According to r²SCAN, orthorhombic NiSi(001) (Pnma, no. 62) (thickness t = 8.4 Å) has a DOS within ~0.2 eV of EF of 0.505 states/eV per atom.
According to GGA-PBEsol, an Ir_Pt center in MnPtPd₂Ni₄ (P4mm, no. 99) (substitution level 1/4) has a DOS within ~0.4 eV of EF of 1.371 states/eV per atom, a degree of spin polarisation around EF of -17.95 %, a total spin moment ms of the cell of 24.61 μ_B and a highest spin magnetic moment among all atomic sites of 3.268 μ_B.